First-principles data

- initially bare Ir(100), after adsorbing 0.9 I per nm², 1.18 nm² cell: RPBE//r2SCAN+rVV10 (remark: r2SCAN+rVV10 missed its lab check on level shifts) work function 4.91 eV, change in work function from the unmodified surface -0.49 eV
- α-AlF3(01-12) at its sixfold-coordinated site, reaction Al(SCH3)2* + F* + CH3SH(g) → Al(SCH3)3* + HF(g) at a top Al atom (originally bonded to 6 F), periodic surface cell, 1.92 nm² in area: rev-vdW-DF2//r2SCAN+rVV10 (remark: not checked against measurements; a state may be metastable) reaction energy of the ligand's uptake 1.74 eV
- HfAl2O5 glass, one triplet O2 molecule, at one cell's bottleneck, in a ring of 3 Al, 1 Hf and 4 O atoms, centred 1.84 Å from the nearest atom of the undisturbed glass, closest contact O to O 2.11 Å: r2SCAN on r2SCAN+rVV10 geometries (remark: not checked against measurements; a learned potential made the glass; bonds of the glass change; the search can miss sites where the gas takes an electron or reacts; for the intact gas, which may also react with the glass; the gas is partly an ion, which semilocal DFT favours; some of the gas's spin passes to the glass; another electronic state may be lower; a lower path may be missing) barrier to permeation (highest point of the easiest path through the glass, relative to the free gas) 3.60 eV, barrier to diffusion (highest point of the easiest path through the glass, relative to the lowest site) 2.73 eV
- elementary step MoOBr* + * → MoBr* + O* on Mo5Si3(110) with Si termination: rev-vdW-DF2 (remark: the saddle has no imaginary mode on a rigid slab) Mo-O distance in the transition state (breaking bond) 3.36 Å, net Bader charge on the adsorbate in the transition state -0.97 e, zero-point correction to the forward barrier -0.01 eV
- diffusion of the pair of substitutional As and a vacancy on Si sites along the Σ5 (310)[001] symmetric tilt grain boundary in fluorite CoSi2: RPBE (remark: not checked against measurements) segregation energy from the same defect in bulk CoSi2 (negative if bound) -1.46 eV
- indium gallium oxide (amorphous, 3 In per 1 Ga), O atom (bonded to 2 In and 2 Ga; 3.40 Å from the defect) at interstitial H (charge -1; as a hydroxyl; nearest metals Ga at 2.7 Å, Ga at 2.7 Å, In at 2.8 Å, In at 2.8 Å and Ga at 3.2 Å): r²SCAN (remark: such values missed their lab check; a learned potential made the glass; metals trap two of the electrons, and in HSE06 such forms are almost never as stable as charge +1; includes a lasting rearrangement of the glass) quadrupole coupling C_Q of ¹⁷O -3.01 MHz, field-gradient asymmetry η 0.77
- cubic Nb3Al in Pm-3n, No. 223, freestanding 0.2 nm thick membrane with (100) surface orientation, made, 1-atomic-layer film, both surfaces terminated by mixed Al/Nb: RPBE on rescaled r2SCAN geometries (remark: functionals differ widely on its moments) largest atomic magnetic moment 0.31 μB, lowest atomic magnetic moment (negative if opposed to the largest) 0.00 μB, net sum of the atomic magnetic moments (per 3-atom cell) 0.61 μB
- indium zinc oxide (amorphous, 5 In per 1 Zn), In atom (neighbours O at 2.02, 2.08, 2.13, 2.14 and 2.27 Å; nearest metal Zn at 3.02 Å; 1.92 Å from the defect) at an O vacancy (charge +2; the missing O was bonded to 3 In; nearest metals In at 1.9 Å, In at 2.1 Å, In at 3.0 Å, In at 3.6 Å and In at 3.7 Å): r2SCAN ΔSCF (remark: not checked against measurements; a learned potential made the glass; includes a lasting rearrangement of the glass; without the cell's charged background, about 0.2 eV higher per unit of positive charge) core-level In 3d binding-energy shift (relative to its element's mean in the defect-free film) -0.13 eV
- α-GaN, (Al(Ga)–H(i)) defect complex, total magnetic moment 1 μB for q = 0 and 0 μB for q = -1: r²SCAN (remark: one charge is never the lowest (negative U); the pair isn't bound at some charges; such values missed their lab check) relaxation energy (charge 0, from the geometry of charge -1) 0.81 eV, Huang Rhys factor (charge 0, from the geometry of charge -1) 19, effective phonon energy (charge 0, along the 0/-1 configuration coordinate) 39 meV, relaxation energy (charge -1, from the geometry of charge 0) 0.99 eV, Huang Rhys factor (charge -1, from the geometry of charge 0) 20, effective phonon energy (charge -1, along the 0/-1 configuration coordinate) 46 meV
- Hf2Si2O5N2 glass, one H2 molecule, at one cell's bottleneck, in a ring of 3 Hf, 4 Si, 3 N and 4 O atoms, centred 1.86 Å from the nearest atom of the undisturbed glass, closest contact H to O 2.13 Å: r2SCAN+rVV10 (remark: not checked against measurements; a learned potential made the glass) barrier to permeation (highest point of the easiest path through the glass, relative to the free gas) 0.76 eV, barrier to diffusion (highest point of the easiest path through the glass, relative to the lowest site) 0.87 eV, zero-point correction to the barrier to permeation 0.13 eV
- S substituting for Si at the coincidence interface of tetragonal MoSi2(110) with two sheets of graphene, one solute atom per 0.71 nm², matched at 4:13 surface cells, rotated by 13.9°, graphene strained by 2.1% and 1.8%: rev-vdW-DF2 (remark: not checked against measurements; an idealized interface, with no sites tried inside the graphene; the solute relaxes over 1 Å off that site) segregation energy from a substitutional site in bulk MoSi2 (negative if bound) (most stable site) -1.69 eV
- amorphous In-Ga-Zn oxide (In:Ga:Zn = 2:1:3), O atom (neighbours In at 2.07 Å (which has 5 O), In at 2.12 Å (4 O), In at 2.16 Å (5 O); 2.63 Å from the defect) at interstitial H (charge -1; as H on metal; nearest metals Ga at 1.6 Å, In at 2.1 Å, In at 2.9 Å, Zn at 3.4 Å and Ga at 3.7 Å): LAK on r2SCAN geometries (remark: such values missed their lab check; a learned potential made the glass; usually not the lowest form at this charge; includes a lasting rearrangement of the glass) quadrupole coupling C_Q of ¹⁷O 5.09 MHz, field-gradient asymmetry η 0.63
- inward diffusion of F at the Si-terminated IrSi(011) surface, axes b < a < c, 1.3 F atoms/nm², from its most stable site up to 2.15 Å deep to that 2.15 to 4.3 Å deep: rev-vdW-DF2 (remark: not checked against measurements; a host atom moved far off its site; a whole plane shifted sideways, so it may depend on the slab's size) overall barrier (without zero-point energy) 0.94 eV, zero-point correction to the barrier 0 eV, rate prefactor (300 °C) 2.9e+12 s⁻¹
- m-HfO2, (C(O)–Mg(Hf)) defect complex, charge -1, spin 1/2, on the O site with 3 Hf at a mean 2.08 Å, about C1 symmetry, nucleus: Hf with 6 O at 2.08 to 2.31 Å and 1 C at 2.21 Å, 2.21 Å from the atom with the most spin: r2SCAN on HSE06 geometries (remark: this charge is never the stable one) net spin on the atom (in its Voronoi cell) 0.013 electrons
- uncharged 180° domain wall in an SnS-type monolayer of SnGeS2 (Ge and S above, Sn and S below), two domain walls in 6 unit cells, started at a row with the metal on top: r2SCAN+rVV10 (remark: not checked against measurements; the wall may be at a saddle, and functionals differ widely) wall energy (negative if stripes are preferred) 150.20 meV/Å, peak polar displacement between the walls as a share of the uniform layer's 1.09
- reaction Hf(cyclo[CCHCHCHCH])Cl3* → HfCl3* + cyclo[CCHCHCHCH]* on Hf/N-terminated HfN(100): rev-vdW-DF2 (remark: this method missed its lab check) activation barrier from the adsorbed reactant 2.35 eV
- Si-I, (S(Si)–N(i)) defect complex, charge 0, Cs symmetry, local vibrational mode: the highest of 3: r²SCAN (remark: a nearby empty level may soften the modes too much; may depend on the cell's size and k-points) isotope shift of the harmonic wavenumber (¹⁵N in place of ¹⁴N at the defect's N) -28.6 cm-1
- a-In–Ga–Zn–O with cation ratio In:Ga:Zn = 10:1:1, In atom (bonded to 6 O; 2.60 Å from the defect) at interstitial H (charge +1; as a hydroxyl; nearest metals In at 2.5 Å, In at 2.6 Å, In at 2.6 Å, In at 2.7 Å and In at 3.2 Å): r²SCAN (remark: such values missed their lab check, which had only other elements; a learned potential made the glass; the sign means little, as η is near 1) quadrupole coupling C_Q of ¹¹⁵In 68 MHz, field-gradient asymmetry η 0.95
- zinc-blende SiGe in F-43m, No. 216, (Sb(Si)–v(Si)) defect complex, chemically ordered alloy, total spin moment of 2 μ_B in the -1 charge state and 1 μ_B in the -2 charge state: r²SCAN (remark: the same atoms are lower as another defect; the spin is unsure; a lower electronic state was found; it has rearranged away from the named sites; such values missed their lab check) relaxation energy (charge -2, from the geometry of charge -1) 0.45 eV
- H-terminated Ge(111) (one H per surface Ge atom), etch step (*Ge)GeBr3 → *GeBr + GeBr2(g) (GeBr2 leaving), simulation box with 1.25 nm² in-plane area: HSE06-D3(BJ)//r2SCAN+rVV10 with a ωB97M-V cluster correction (remark: r2SCAN+rVV10 missed its lab check on desorption) reaction energy (to the separated products) 1.05 eV
- cubic Cu in Fm-3m, No. 225, vacancy-mediated migration of osmium, Cu-site substitutional–vacancy pair, vacancy also on the Cu site: r²SCAN (remark: not checked against measurements) migration barrier (in all three dimensions) 1.57 eV, top of the highest hop in which the guest moves (above the lowest guest-vacancy pair) 1.57 eV, solute-vacancy binding energy (positive if they attract) 0.04 eV
- (CH3)2NNH2* → CH3N(CH2)NH2* + H* on Rh(111) precovered with 9.9 F/nm², slab area 1.01 × 10⁻¹⁴ cm² per cell: RPBE//rev-vdW-DF2 (remark: any barrier to entering the layer is left out) energy of the transition state relative to the gas-phase reactant -1.25 eV
- aqueous conversion of [Hf(C2H3O2)(OH)2(H2O)4]⁺ (distorted dodecahedral, singlet, ligand bound by 2 carboxyl O) to [Hf(C2H3O2)(OH)2(H2O)2]⁺ (octahedral, singlet, ligand bound by 2 carboxyl O), balanced by liquid water; ligand, in any protonation state: acetate: PBE0-D3(BJ)/SMD//B3LYP-D4 with no outer waters (remark: not checked against measurements) standard Gibbs energy change at 25 °C -7.8 kJ/mol
- hydroxylated (0001) surface of α-Al2O3 with a bridging OH density of 15.3 nm⁻², O atom (in C4H10O2Si; bonded to C and Si; accepting an H bond from O; one of 2 alike) of the adsorbed product of the step O-H* + O-Si(OEt)3* → (O)2Si(OEt)2* + EtOH (earlier: Si(OEt)4 binds at O-H and loses OEt as EtOH), surface concentration Γ = 0.73 nm⁻²: HSE06 ΔSCF on r2SCAN+rVV10 geometries (remark: not checked against measurements; the product may have lower forms) core-level O 1s binding-energy shift (relative to O bonded to C and Si in gaseous Si(OEt)4) -0.93 eV
- indium gallium oxide (amorphous, 2 In per 1 Ga), O atom (bonded to 3 In and 1 Ga at 1.90 to 2.36 Å), quenched, defect-free, sample ID 3: r²SCAN (remark: such values missed their lab check; a learned potential made the glass) quadrupole coupling C_Q of ¹⁷O -1.40 MHz, field-gradient asymmetry η 0.67
- cubic Al in Fm-3m, No. 225, migration of the iodine interstitial, resting state: I_Al + kicked-out Al: RPBE + harmonic transition-state theory on rescaled r2SCAN geometries and vibrations (remark: not checked against measurements; the small cell strains the interstitial, raising its energy; the small cell strains the saddle, raising its energy; one saddle of the network is mostly a move of host atoms, with an assumed prefactor; a lower path may have been missed; most of the impurity would be trapped at vacancies, so a measured diffusivity would be lower; reaching this path from the most stable site may cost more) log10 of the diffusivity in m²/s (100 °C) -19.4, log10 of the diffusivity in m²/s (400 °C) -14.4, log10 of the diffusivity in m²/s (800 °C) -12.1, activation energy of diffusion (Arrhenius slope at 400 °C) 0.83 eV, log10 of the diffusion prefactor D0 in m²/s (400 °C) -8.2
- H interstitial in the interfacial region of HfO2 on Ga-terminated (001) GaAs, 4.4 Å into the amorphous HfO2 from interface 2, the lower cation-terminated (001) face of GaAs against HfO2, bonded to 1 O at charge +1, bonded to 2 Hf at charge -1, Fermi level at the VBM of GaAs, against H2 molecules: HISS (remark: one site in one model; not checked against measurements) formation energy (charge -1) 1.76 eV
- anatase TiO2, Fe(Ti), total magnetic moment 3 μB for q = +1 and 4 μB for q = 0: HSE (remark: the same atoms are lower as another defect; such values missed their lab check) emission width at 0 K (electron capture at charge +1) 0.67 eV
- diffusion of the Si self-interstitial along the coincidence interface of B20 CoSi(001) with Ru(0001), near-coincidence match 5:15, rotated through 11.6°, Ru layer strained in plane by 2.5% and -1.4%: r²SCAN (remark: this method missed its lab check; an idealized interface; the host has moments that may be an artifact; not relaxed in its magnetic state; the defect's lowest form includes an antisite, and might come apart; r2SCAN probably overstates its magnetism; the interface was relaxed in a higher electronic state) migration barrier in the easiest direction minus the bulk's 1.09 eV
- bare α-quartz SiO2(0001), closed by siloxane bridges, band of the antisymmetric Si-O stretch of O bonded to two Si (one mode per cell) at the reacting site after the step SiMe3(NMe2) → SiMe3* + NMe2*, 1.4 nm² cell: r2SCAN+rVV10 (remark: not checked against measurements; the product may have lower forms) infrared intensity (per cell, field normal to the surface) 190 km/mol
- As2Se3 glass, reaction As-Se + HF → As-F + H-Se of one molecule with one As-Se bond, site selected as typical, As–Se distance 2.4 Å, first shell of 3 Se for the attacked As and 2 As for the leaving Se, As–Se–As = 106°: r2SCAN+rVV10 (remark: a learned potential made the glass) zero-point correction to the energy of the molecule beside the bond before it reacts (relative to the free gas and the empty glass) 0.04 eV, zero-point correction to the reaction energy (from the free gas and the empty glass) 0.00 eV
- AlH2(iPr-amd) adsorbed on Al/Cu-terminated θ-CuAl2(101), iPr-amd: N,N'-diisopropylacetamidinate: rev-vdW-DF2 (remark: this method missed its lab check on binding energies) harmonic free energy of adsorption at 10 Pa (200 °C) 0.11 eV, harmonic free energy of adsorption at 10 Pa (300 °C) 0.42 eV, harmonic free energy of adsorption at 10 Pa (400 °C) 0.72 eV